Q: What does HSE06@PBE give for CaBe2AsP in C2/m?
A: The calculated band gap is 1.33 eV.

Task: estimate the PBE result for orthorhombic CuSn$_{4}$ (110) in No. 68 (11.4 Å thick layer).
Answer: calculated band gap 0.00 eV